Simulation summary

PBEsol run on aluminium [Fm-3m], substitutional Pt atom (remark: this method missed its lab check) finished: ΔE^f (hydrostatic, ΔV/V0 = -1.5%) = -52 meV, ΔE^f (hydrostatic, ΔV/V0 = +1.5%) = 54 meV, formation energy shift under -2% in-plane biaxial strain on (111) = -56 meV, formation energy shift under +2% in-plane biaxial strain on (111) = 84 meV, strain-induced shift in formation energy, uniaxial stress along [100], ε = -1% = -5 meV, strain-induced shift in formation energy, uniaxial stress along [100], ε = +1% = 17 meV
r2SCAN+rVV10 run on H-containing amorphous SiOCN (11 at.% H, simulated as Si40O40N18C10H14), reaction Si-O + H2O → Si-OH + H-O of one molecule with one Si-O bond, attack at the Si of one SiO3N1 unit, 1.62 Å bond taken as typical, leaving O shared by 2 Si with a bridging angle of 120° (remark: this method missed its lab check on reaction energies; the glass is a bond-switching model; the attacked bond doesn't fully break) finished: energy of reaction from the separated gas molecule and glass, negative when energetically favored = 0.93 eV
ωB97M-V//r2SCAN+rVV10 run on β-ZrF4(100), reaction Zr* + 4 F* + 4 Sn(acac)2(g) → Zr vacancy + Zr(acac)4(g) + 4 SnF(acac)(g) at a top Zr atom (originally bonded to 6 F), 1.54 nm² cell (remark: r2SCAN+rVV10 missed its lab check on which materials etch) finished: energy of the overall reaction per atom removed = 2.63 eV
PBEsol run on Al vacancy on Al-terminated D023 Al3Zr(101), ideal bulk truncation, energetically most favorable termination (remark: the same calculation in r2SCAN missed its lab check on pure metals' adatoms) finished: diffusion barrier Em along [010] = 0.62 eV, Q∥ (E_f + Em) for diffusion parallel to [010], stoichiometric crystal at 300 °C = 1.05 eV
rev-vdW-DF2 run on MoO adspecies on the Si termination of Mo5Si3(110) (remark: this method missed its lab check) finished: reaction energy of formation from solid molybdenum, gaseous H2O and gaseous H2 = 0.23 eV
r2SCAN+rVV10 run on monoclinic (P21/c) ZrO2 with Y on 6.25% of cation sites and F on 3.12% of anion sites, σ = 0, single SQS configuration, Zr30Y2O62F2 finished: effective coordination number (ECN) of Y = 6.9, mean bond length at Y sites = 2.245 Å, effective coordination number (ECN) of Zr = 6.7, mean bond length at Zr sites = 2.143 Å, effective coordination number (ECN) of O = 3.4, mean bond length at O sites = 2.147 Å
ωB97M-V/SMD//B3LYP-D4 run on H2O2-induced oxidation in water of the Si–Ge linkage in a SiF3–GeH3 cluster representing SiGe, 3 additional explicit water molecules, 1 M etchant, stepwise oxidation (remark: this method missed its lab check) finished: relative electronic energy of the pre-reactive complex (separated reactants set to zero) = -23.1 kJ mol⁻¹, electronic energy of the first transition state (Si–O bond formation with hydrogen transfer) with respect to the isolated reactants = -12.7 kJ mol⁻¹, relative electronic energy of the adduct intermediate (separated reactants set to zero) = -24.4 kJ mol⁻¹, electronic energy of the second transition state relative to the separated reactants (Ge-O forms, Si-Ge breaks, O-O breaks and H transfer) = 6.9 kJ/mol, E_elec(PC) rel. to isolated reactants = -511.9 kJ mol⁻¹
ωB97M-V//r2SCAN+rVV10 run on W(NtBu)2(NMe2)2 adsorbed on chlorinated monoclinic HfO2(-111), with 2.3 terminal Cl and 6.9 bridging Cl per nm², intact molecule, surface coverage 0.57 nm^-2 (remark: not checked against measurements) finished: adsorption energy (negative if bound) = -0.97 eV
HSE06-D3(BJ)//r2SCAN+rVV10 run on amorphous WO3 with 4.1 OH per nm² (a model of tungsten's native oxide), reaction [C4H12NSi]H* + Hf(NMe2)4 → [C4H12NSi]Hf(NMe2)3* + HNMe2 (Hf(NMe2)4 = tetrakis(dimethylamido)hafnium) at a full inhibitor layer of bis(dimethylamino)dimethylsilane (bound by SiMe2(NMe2)2 + 2 H* → SiC4H13N* + C2H7N; 2.0 per nm²), 1.46 nm² cell (remark: not checked against measurements; a structure isn't fully relaxed; from a constrained structure, not a true saddle; one patch of a glass that a learned potential made; the reference layer relaxed to a lower form) finished: energy barrier with respect to the adsorbed state = 1.52 eV
transition-state theory on ωB97M-V//r2SCAN+rVV10 run on methylated a-SiO2 (SiOCH model) with 2.8 Si-CH3 and 1.4 OH per nm², reaction OH* + HexSH → C6H13S* + H2O (HexSH = hexanethiol), 10 Pa gas pressure, 1.45 nm² cell (remark: r2SCAN+rVV10 missed its lab check on sticking probabilities; one patch of a glass that a learned potential made; the slab may have a lower form) finished: kB T² d ln k/dT for the reaction from the adsorbed state at 250 °C = 1.81 eV, log10 of the forward rate constant from the adsorbed state (s⁻¹) at 250 °C = -5.6, log10 of the reverse rate constant in s⁻¹ at 250 °C = 1.9, log10 of the reaction probability per surface collision at 250 °C = -15.5
transition-state theory on rev-vdW-DF2//r2SCAN+rVV10 run on clean W(110) surface, tris(cyclopentadienyl)lanthanum adsorbed, 1.13 nm² supercell (remark: this method missed its lab check on desorption; crowded by its periodic images; the adsorbed molecule has a nearly broken bond) finished: activation energy for molecular desorption from the Arrhenius equation at 250 °C = 3.19 eV, log10 of the first-order rate constant for molecular desorption in s⁻¹ at 150 °C = -18.5, log10 of the first-order rate constant for molecular desorption in s⁻¹ at 250 °C = -11.2, log10 of the first-order rate constant for molecular desorption in s⁻¹ at 350 °C = -6.3, log10 of the first-order rate constant for molecular desorption in s⁻¹ at 450 °C = -2.8
ωB97M-V//ωB97X-D3(BJ) run on gaseous S(NEt2), name: (diethylamido)sulfur (remark: not checked against measurements) finished: adiabatic electron affinity (AEA) = 1.24 eV
r2SCAN run on Pd at a Σ = 13 (510)[001] symmetric tilt GB in body-centred cubic Mo, solute swapped for a Mo atom 1.3 Å from the plane of the boundary, one per 0.76 nm² of boundary area (remark: this method missed its lab check) finished: solute binding energy relative to a substitutional site in bulk Mo, negative if bound = -0.90 eV
r2SCAN+rVV10 run on NH2/H-terminated AlN(10-10), with one NH2 per surface Al and one H per surface N, reaction N-AlEt2* + H → N-AlEt* + C2H6 (ligand's removal by a hydrogen atom; following N-H* + AlEt3 → N-AlEt2* + C2H6; the grafted Al is bonded to one N and one NH2 of the surface), 0.93 nm² surface cell finished: ZPE shift of the forward reaction barrier, from the adsorbed state = 0.07 eV, zero-point vibrational energy (ZPVE) correction to the TS energy, relative to the separated reactants = 0.10 eV, zero-point vibrational contribution to ΔE_ads in the pre-reaction state = 0.03 eV, ΔZPE of reaction (separated reactants → separated products) = 0.25 eV
ωB97M-V/SMD//B3LYP-D4 with no outer waters run on aqueous species VOCl2(OH)(H2O)⁻, distorted trigonal bipyramidal, doublet finished: WBI_min(V–Cl) = 0.53, WBI_max(V–Cl) = 0.54, Wiberg bond index between vanadium and the oxo oxygen = 1.95, V–hydroxido Wiberg BO = 0.68, V–OH2 Wiberg bond index = 0.27
G0W0@r2SCAN + r2SCAN relaxation energies run on sapphire (aluminium oxide), substitutional Hf on the Al site (remark: spin-orbit coupling matters here, and is left out; less sure for a partly filled d or f shell; a charge may not be stable; the host's gap may be too narrow; not converged with the cell's size; not checked against measurements) finished: transition level ε(-/2-) measured from the VBM = 8.79 eV
transition-state theory on CCSD(T)//PBE0-D3(BJ) with Lindemann falloff run on the gas-phase reaction CH3NHCH2CH2N(CH3)CH3 → CH3NHCHCH2 + HN(CH3)2 (remark: the same calculation in ωB97M-V missed its lab check on main-group rates) finished: log10 of the rate constant in s⁻¹ at 300 °C in 100 Pa of N2 = -10.9
RPBE on rescaled r2SCAN geometries run on Ag [Fm-3m], H trapped at a vacancy (remark: not checked against measurements) finished: common logarithm of the vacancy content per matrix atom that puts half of the H in H–vacancy complexes at 100 °C = -3.2, common logarithm of the vacancy content per matrix atom that puts half of the H in H–vacancy complexes at 400 °C = -2.0, common logarithm of the vacancy content per matrix atom that puts half of the H in H–vacancy complexes at 800 °C = -1.5
r2SCAN + Boltzmann transport with a constant mean free path run on CaIrSi3 [I4mm], r²SCAN geometry (remark: not checked against measurements) finished: [ρ(B) − ρ(0)]/ρ(0) (orbital, B ⊥ J, mean of three axes, Bλ = 100 T nm) = 1.3 %, [ρ(B) − ρ(0)]/ρ(0) (orbital, B ⊥ J, mean of three axes, Bλ = 1000 T nm) = 35 %, orbital LMR at B × MFP = 100 T nm (mean of three axes) = 0.46 %, orbital LMR at B × MFP = 1000 T nm (mean of three axes) = 13 %
r2SCAN run on an O vacancy with added 2 F near the interface of Al2O3 on Al0.25Ga0.75N(0001), 1.1 Å into the amorphous Al2O3 from interface 2, the N face, (000-1), of Al0.25Ga0.75N against Al2O3 (remark: one site in one model; the defect moves or rebonds away from this site; not checked against measurements) finished: E_pass (vs. F2 molecules, EF at Al0.25Ga0.75N midgap, exothermic if negative) = -9.16 eV, passivation reaction energy (negative if exothermic) from 2 HF, releasing H2 (Fermi level at mid-gap of Al0.25Ga0.75N) = -3.52 eV
ωB97M-V//ωB97X-D3(BJ) run on the reactant complex of the gas-phase reaction MoH2Cp2 + Si(NH2)3 → MoHCp2 + SiH(NH2)3, doublet; second reactant: a molecular model of a K centre, which is a threefold Si with an unpaired electron; surface modeled: silicon nitride (remark: not checked against measurements) finished: H(298 K) − ΣH(free reactants, 298 K) = -117.7 kJ mol⁻¹
optB88-vdW//rev-vdW-DF2 run on surface reaction CHCHCCCHC_ads → CHCHC_ads + CCHC_ads over Ir(211) (remark: not checked against measurements) finished: reaction energy relative to isolated adsorbed species, without coadsorbate interactions = -0.38 eV
HISS run on O-site vacancy in 2:1 In:Zn amorphous oxide (cation atomic ratio), model 1 (168 atoms/cell), Fermi level at EC, reservoir ½O2 (remark: a learned potential made the glass; not checked against measurements) finished: combined formation (lowest) and long-range migration energy, E_f + Eb, in the +2 charge state = 3.15 eV
rev-vdW-DF2 with spin-orbit coupling run on AbA–BcB stacking of bilayer WSSe with its S-W-Se sheets in S-to-S contact, stacking listed bottom to top, anions in uppercase (remark: not checked against measurements) finished: valence-band splitting Δv(K) between the two highest bands = 78 meV, ΔV (electrostatic potential averaged over atomic sites, top layer − bottom layer) = -71.7 mV